Calculated properties

Calculations on an O-vacancy defect close to the Al₂O₃ (amorphous)/ZnO(11-20) heterointerface (2.4 Å into the ZnO from interface 2, site bonded to 4 Zn) with TASK (remark: one site in one model; not converged with the cell's size; the same calculation in HSE06 missed its lab check) yield a (+2/0) charge transition level above the VBM of ZnO of 0.90 eV.